{"compound": "V7W2Mo2", "space_group": "C2/m", "method": "PBEsol", "Debye temperature from elastic constants [K]": 334.7}
{"compound": "MgSc6Cu5", "space_group": "Cmmm", "system": "(010) surface, 13.8 Å film", "method": "PBEsol", "surface energy γ [J/m^2]": 1.35}
{"compound": "W3Ru", "space_group": "Pm-3n", "system": "Nb substituting for W, 1 in 24", "method": "PBEsol", "substitution energy [eV]": -0.42}
{"compound": "(010) CsCNSe surface", "space_group": "Pnma", "system": "6.3-Å-thick slab", "method": "WC", "calculated bandgap [eV]": 4.13}
{"compound": "Zr5RuFe4", "space_group": "P4/mmm", "method": "r2SCAN", "remark": "doubtful", "heat of formation [eV per atom]": -0.17}
{"compound": "CuIn3P2Te2", "space_group": "P-4m2", "system": "substitutional Ge on the P site (Ge_P), 1-in-8 replacement", "method": "HSE06", "calculated largest energy gap near the Fermi level [eV]": 0.735, "calculated energy gap between occupied and unoccupied states [eV]": 0.000}
{"compound": "LuPb2", "space_group": "I4/mmm", "system": "(100) surface, 11.5 Å film", "method": "PBEsol", "calculated bandgap [eV]": 0.00}
{"compound": "ScHfPd6", "space_group": "P4/mmm", "method": "MACE-MPA-0 (machine-learned potential)", "average volume per atom [Å^3/atom]": 16.3}